DFT results

- 1T-PdSe2 (space group P-3m1): optPBE-vdW elastic-constant Debye temperature TD 200.1 K
- Fe2Au6Li (space group C2/m): PBEsol+DMFT calculated band gap 0.00 eV
- SrPb5Se6 (space group C2/m): r2SCAN electron effective mass 0.20 m0
- Na3AsS4 (space group Pmn2_1): PET-MAD-S 1.6 (machine-learned potential) bulk elastic modulus 26 GPa
- Ba2AgSbO6 (space group I4/m): PBEsol bulk elastic modulus 111 GPa
- HfZrTi6N8 (space group Fmmm), sheared by +3% between the [100] and [010] axes: r2SCAN calculated band gap 0.00 eV
- TiWNiCu (space group Pm): SevenNet-0 (machine-learned potential) (remark: doubtful: it relaxed to a cell whose proportions differ from the given one's by over 8%) formation energy per atom -0.16 eV per atom
- YVS4 (space group I41/a): HSE06 calculated direct band gap 1.355 eV, hole eff. mass (directional harmonic avg.) 1.514 m0
- HfNbGe2 (space group P-6m2), at 5 GPa: HSE06 density of states within about 0.2 eV of the Fermi energy 0.380 states/eV per atom, mean Fermi velocity ⟨vF⟩ 6.880 10⁵ m/s
- Cd4MnS4Se (space group I-4), spins antiparallel between neighbouring (001) planes: r2SCAN total magnetic moment per atom 0.00 Bohr magnetons per atom
- La4Zn4Al3In (space group Pm), uniaxial strain ∥ [100]: -1.5%: r2SCAN atomic volume 23.5 Å³ per atom
- SrRu2Ga2 (space group I4/mmm): PBEsol density of states within about 0.2 eV of the Fermi energy 1.006 states/eV per atom
- Ba2Cu4Sn3Bi (space group P-4m2), biaxially strained by +2% in the (100) plane: PBEsol (remark: doubtful) density of states within about 0.2 eV of the Fermi energy 0.535 states/eV per atom
- MoPt2-type VPt2: PBEsol+SOC calculated band gap 0.00 eV
- Ti2Pd2GaSb (space group Ama2), pressure: 5 GPa: PET-OMat-S+D3(BJ) (machine-learned potential) atomic volume 17.6 Å³ per atom
- Ag2PbSiO4 (space group I-4), pressure: 16 GPa: HSE06 calculated band gap 2.35 eV
- MgHF (space group Ima2): HSE06 calculated band gap 6.24 eV
- C6H14Cl4CoP2 (space group P21/c): r²SCAN+D3(BJ) total magnetic moment per atom 0.11 Bohr magnetons per atom
- orthorhombic SrCuO2, pressure: 15 GPa: PBEsol+DMFT largest lasting magnetic moment of any d shell in the paramagnetic regime 0.780 μB, maximum short-time (τ = 0) d-shell moment 0.916 μB
- CdHgZn2S4 (space group Pm): PBEsol (remark: doubtful) hole eff. mass (directional harmonic avg.) 0.287 m0
- Cu2CdGeS2Te2 (space group Fmm2): HSE06 calculated band gap 0.80 eV
- Ta2Se8ICl (space group P1): LDA (remark: doubtful: the gap is so narrow that the bands may be crossed or inverted) calculated band gap 0.13 eV
- BaBi2O4 (space group R-3m): HSE06+D3 calculated direct band gap 3.759 eV, polycrystalline shear modulus in the Voigt-Reuss-Hill approximation 8.21 GPa, E_VRH 23.17 GPa, elastic tensor component C11 108.4 GPa, elastic tensor component C12 93.60 GPa, elastic tensor component C13 17.33 GPa
- MnAl2 (space group P4/mmm): r2SCAN (remark: doubtful) bulk elastic modulus 90 GPa